optB86b-vdW on r2SCAN geometries predicts that Ti_i migration in W2N (ditungsten nitride) [I4_1/amd, tetragonal] (remark: not checked against measurements; the host's order may not be its lowest; a lower, disordered structure isn't counted) has a migration barrier (along [100]) of 1.34 eV, a migration barrier (in all three dimensions) of 1.61 eV and a solution energy at the highest saddle (against bulk Ti) of 6.34 eV.